hexagonal Cu₂TiAl (P6₃/mmc, #194) by r2SCAN → mean Bader basin volume (Cu) 17.9 Å³, mean Bader basin volume (Ti) 10.8 Å³, mean Bader basin volume (Al) 8.9 Å³
rhombohedral PdF₃ (R-3c, #167) by r2SCAN → mean Bader basin volume (Pd) 12.0 Å³, mean Bader basin volume (F) 13.2 Å³